Simulation summary

| formula | space group | case | theory | remark | top zone-centre optical mode [cm⁻¹] |
|---|---|---|---|---|---|
| cubic YCd | Pm-3m | in the YZn lattice | r2SCAN | without LO-TO splitting | 164 |